{"compound": "WS2", "system": "sheet, two layers, turned 180°, S over S", "method": "PBE+D3(BJ)", "unit cell dimension a [Å]": 3.157, "average nearest-neighbor distance ⟨dNN⟩ [Å]": 2.409, "distance between the outermost atomic planes [Å]": 9.800, "centre-to-centre interlayer spacing [Å]": 6.646}
{"compound": "SnBiPd2", "space_group": "P-6m2, hexagonal", "method": "PBE", "unit cell dimension a [Å]": 4.186, "c [Å]": 5.798, "theoretical density [g/cc]": 10.20, "average nearest-neighbor distance ⟨dNN⟩ [Å]": 2.807, "average distance from Pd to its 8 nearest neighbors [Å]": 2.839}
{"compound": "GeBi2Te4", "system": "isolated sheet, bilayer, parallel stacking, Te above subsurface Te", "method": "rev-vdW-DF2", "unit cell dimension a [Å]": 4.328, "average nearest-neighbor distance ⟨dNN⟩ [Å]": 3.035, "distance between the outermost atomic planes [Å]": 25.31, "centre-to-centre interlayer spacing [Å]": 14.05}